Computed values

hexagonal Na3Bi in P6_3/mmc
functional: DFT-r2SCAN
density: 3.76 g/cm³
energy above competing phases: -130 meV/atom
cohesive energy: 1.89 eV/atom
observed: density 3.7 g/cm³ (hexagonal, calculated density)

Li3Sc(BO3)2 in P1
functional: DFT-r2SCAN
density: 2.72 g/cm³
cohesive energy: 5.96 eV/atom

AgSb2Se3Cl in P-1
functional: r²SCAN+rVV10
density: 5.99 g/cm³
energy above competing phases: 0 meV/atom
cohesive energy: 3.01 eV/atom

NaBaScH6 in F-43m
functional: DFT-r2SCAN
density: 2.57 g/cm³
energy above competing phases: 188 meV/atom
cohesive energy: 2.71 eV/atom

FeRhBe2 in Fm-3m
functional: DFT-r2SCAN
density: 7.21 g/cm³
states at Fermi level: 0.52 per eV per atom

ordered AgBr0.5Cl0.5 in R-3m
functional: vdW-DF-cx
density: 6.28 g/cm³
energy above competing phases: 3 meV/atom

Hg2AsCl in Pmma
functional: r²SCAN+D4
density: 7.48 g/cm³
energy above competing phases: 20 meV/atom

Ag6GaO2 in P-3m1, non-spin-polarized
functional: DFT-r2SCAN
density: 9.47 g/cm³
cohesive energy: 3.46 eV/atom
states at Fermi level: 0.171 per eV per atom

Pb2GeS4 in C2/c
functional: r²SCAN+rVV10
density: 5.27 g/cm³
cohesive energy: 3.72 eV/atom

KSnP in P6_3mc
functional: r²SCAN+rVV10
density: 3.60 g/cm³
energy above competing phases: -43 meV/atom
cohesive energy: 3.11 eV/atom

Li2Y2S3 in R-3m
functional: r²SCAN+rVV10
density: 3.69 g/cm³
energy above competing phases: 21 meV/atom
cohesive energy: 4.97 eV/atom
states at Fermi level: 0.24 per eV per atom

BaMgS4 in P2_1/c
functional: DFT-r2SCAN
density: 3.37 g/cm³
energy above competing phases: 122 meV/atom
cohesive energy: 3.89 eV/atom

Hf2Ta3Re in R-3m
functional: r²SCAN+rVV10
density: 15.87 g/cm³
energy above competing phases: 4 meV/atom
cohesive energy: 7.93 eV/atom
states at Fermi level: 1.18 per eV per atom

K2LiCuF6 in Fm-3m
functional: DFT-r2SCAN
density: 3.54 g/cm³
energy above competing phases: -40 meV/atom
cohesive energy: 3.88 eV/atom

α-SnO in P4/nmm
functional: vdW-DF-cx
density: 6.50 g/cm³
energy above competing phases: -31 meV/atom
observed: density 6.25 g/cm³ (tetragonal, PbO (red) type)

CaHfN2 in P4/nmm, no spin
functional: DFT-r2SCAN
density: 6.52 g/cm³
cohesive energy: 6.12 eV/atom